Q: What does PBEsol + SOC give for LaPdAu4 (space group P-6m2)?
A: The ρ (I ∥ a) at room temperature is 41 micro-ohm cm and the ρ (I ∥ c) at room temperature is 18 micro-ohm cm.

Q: What does DFT (PBEsol) give for keithconnite (Pd20Te7)?
A: The ρ (I ∥ a) at room temperature is 92 micro-ohm cm and the ρ (I ∥ c) at room temperature is 110 micro-ohm cm.

Task: estimate the PBEsol + SOC result for Cu3SbSe4 (space group I-42m).
Answer: ρ (I ∥ a) at room temperature 54 micro-ohm cm and ρ (I ∥ c) at room temperature 83 micro-ohm cm

Task: estimate the r2SCAN meta-GGA result for Ge2RhY (space group Immm).
Answer: ρ (I ∥ a) at room temperature 17 micro-ohm cm, b-axis resistivity at room temperature 100 micro-ohm cm and ρ (I ∥ c) at room temperature 74 micro-ohm cm

Q: What does DFT (PBEsol) give for Sc3In2Al (space group P4/mmm)?
A: The ρ (I ∥ a) at room temperature is 25 micro-ohm cm and the ρ (I ∥ c) at room temperature is 48 micro-ohm cm.

Task: estimate the r2SCAN meta-GGA result for CuPbSm (space group P63mc).
Answer: ρ (I ∥ a) at room temperature 27 micro-ohm cm and ρ (I ∥ c) at room temperature 81 micro-ohm cm

Task: estimate the DFT (PBEsol) result for B2FeTa2 (space group P4/mbm).
Answer: ρ (I ∥ a) at room temperature 34 micro-ohm cm and ρ (I ∥ c) at room temperature 35 micro-ohm cm

Task: estimate the r2SCAN meta-GGA result for Cu6P5Sr2 (space group I4/mmm).
Answer: ρ (I ∥ a) at room temperature 36 micro-ohm cm and ρ (I ∥ c) at room temperature 41 micro-ohm cm

Task: estimate the PBEsol + SOC result for Ge2Pd2Th (space group I4/mmm).
Answer: ρ (I ∥ a) at room temperature 33 micro-ohm cm and ρ (I ∥ c) at room temperature 14 micro-ohm cm

Task: estimate the DFT (PBEsol) result for AlCo2Fe (space group P4/mmm).
Answer: ρ (I ∥ a) at room temperature 5.0 micro-ohm cm and ρ (I ∥ c) at room temperature 6.2 micro-ohm cm

Q: What does PBEsol + SOC give for NbTa4W (space group P4/mmm)?
A: The ρ (I ∥ a) at room temperature is 13 micro-ohm cm and the ρ (I ∥ c) at room temperature is 23 micro-ohm cm.

Task: estimate the DFT (PBEsol) result for AlCo4Mn3 (space group I4/mmm).
Answer: ρ (I ∥ a) at room temperature 33 micro-ohm cm and ρ (I ∥ c) at room temperature 52 micro-ohm cm

Q: What does r2SCAN meta-GGA give for Al3Ca3Ge2Pt (space group P-62m)?
A: The ρ (I ∥ a) at room temperature is 28 micro-ohm cm and the ρ (I ∥ c) at room temperature is 38 micro-ohm cm.

Task: estimate the r2SCAN meta-GGA result for HoAgPb (space group P63mc).
Answer: ρ (I ∥ a) at room temperature 27 micro-ohm cm and ρ (I ∥ c) at room temperature 76 micro-ohm cm

Q: What does r2SCAN meta-GGA give for Sc4TiN5 (space group I4/mmm)?
A: The ρ (I ∥ a) at room temperature is 26 micro-ohm cm and the ρ (I ∥ c) at room temperature is 52 micro-ohm cm.

Task: estimate the r2SCAN meta-GGA result for Ag2Al9Y3 (space group Immm).
Answer: ρ (I ∥ a) at room temperature 23 micro-ohm cm, b-axis resistivity at room temperature 32 micro-ohm cm and ρ (I ∥ c) at room temperature 46 micro-ohm cm

Task: estimate the r2SCAN meta-GGA result for BiLa5Te4 (space group I4/mmm).
Answer: ρ (I ∥ a) at room temperature 30 micro-ohm cm and ρ (I ∥ c) at room temperature 33 micro-ohm cm

Task: estimate the PBEsol + SOC result for C2HfZr (space group R-3m).
Answer: ρ (I ∥ a) at room temperature 15 micro-ohm cm and ρ (I ∥ c) at room temperature 15 micro-ohm cm

Q: What does r2SCAN meta-GGA give for Sc2PdCuGa4 (space group Amm2)?
A: The ρ (I ∥ a) at room temperature is 50 micro-ohm cm, the b-axis resistivity at room temperature is 22 micro-ohm cm and the ρ (I ∥ c) at room temperature is 25 micro-ohm cm.

Task: estimate the DFT (PBEsol) result for Fe2Ir (space group Cmcm).
Answer: ρ (I ∥ a) at room temperature 18 micro-ohm cm, b-axis resistivity at room temperature 17 micro-ohm cm and ρ (I ∥ c) at room temperature 23 micro-ohm cm

Q: What does r2SCAN meta-GGA give for AgLa2Mg4Ru (space group Amm2)?
A: The ρ (I ∥ a) at room temperature is 59 micro-ohm cm, the b-axis resistivity at room temperature is 38 micro-ohm cm and the ρ (I ∥ c) at room temperature is 110 micro-ohm cm.

Q: What does r2SCAN meta-GGA give for IrPtTiZn (space group I-4m2)?
A: The ρ (I ∥ a) at room temperature is 32 micro-ohm cm and the ρ (I ∥ c) at room temperature is 4.2 micro-ohm cm.

Q: What does PBEsol + SOC give for AsIrLa (space group I41md)?
A: The ρ (I ∥ a) at room temperature is 130 micro-ohm cm and the ρ (I ∥ c) at room temperature is 130 micro-ohm cm.

Q: What does DFT (PBEsol) give for Gd2Co2Al (space group Immm)?
A: The ρ (I ∥ a) at room temperature is 40 micro-ohm cm, the b-axis resistivity at room temperature is 100 micro-ohm cm and the ρ (I ∥ c) at room temperature is 99 micro-ohm cm.